Calculated properties

formula & symmetry & system & functional & result \\
\hline
orthorhombic NiO$_{4}$P & Cmcm & - & r2SCAN+U & total magnetic moment per atom 0.4 μB per atom \\
tetragonal YZrSb & I4/mmm & - & r2SCAN+rVV10 & D$_{calc}$ 6.65 g/cm^3; formation energy ΔE$_{cp}$ relative to the most competing phases 14 meV/atom; cohesive energy per atom 5.33 eV/atom; electronic density of states at the Fermi level N(E$_{F}$) 0.93 per eV per atom \\
tetragonal Ti$_{2}$Ni$_{2}$In & P4/mbm & - & r2SCAN meta-GGA & cell volume per atom 15 Å^3/atom \\
monoclinic BeZrN$_{2}$ & P2$_{1}$/c & - & DFT (PBE) & cell volume per atom 10 Å^3/atom \\
FeMoO4Br & Cm & - & r2SCAN+U+rVV10 & largest local moment 3.82 Bohr magnetons; magnetization 0.00 T; min(E$_{non}$-FM) − E$_{FM}$ -98 meV per magnetic atom \\
hexagonal Ca$_{2}$PdCuAs$_{2}$ & P-6m2 & - & r2SCAN meta-GGA & D$_{calc}$ 5.34 g/cm^3; formation energy ΔE$_{cp}$ relative to the most competing phases 1 meV/atom; cohesive energy per atom 3.98 eV/atom; electronic density of states at the Fermi level N(E$_{F}$) 0.22 per eV per atom \\
ZnCo(OH)4 & Cm & - & r2SCAN+rVV10 & total magnetic moment per atom 0.0 μB per atom \\
orthorhombic SeO$_{2}$ & Ama2 & - & r2SCAN+rVV10 & incompressibility 32 GPa \\
rhombohedral B$_{6}$Se & R-3m & - & HSE06 hybrid DFT & calculated E$_{gap}$ 0.7 eV \\
trigonal Hf$_{6}$Re$_{2}$C$_{7}$ & P-3m1 & nonmagnetic calculation & r2SCAN meta-GGA & cell volume per atom 12 Å^3/atom \\
orthorhombic SnSi$_{2}$S$_{6}$ & Fdd2 & - & HSE06 hybrid DFT & calculated E$_{gap}$ 3.4 eV \\
orthorhombic Yb$_{2}$NiSi & Amm2 & - & r2SCAN meta-GGA & D$_{calc}$ 8.47 g/cm^3; cohesive energy per atom 3.87 eV/atom; electronic density of states at the Fermi level N(E$_{F}$) 1.216 per eV per atom \\